According to AM05, AlLiSe2 (space group I-42d) has an atomic volume of 23.5 Å^3/atom. According to DFT-PBEsol, Co4PdCu (space group P-6) (+0.8% uniaxial strain along [11-20]) has an atomic volume of 11.4 Å^3/atom.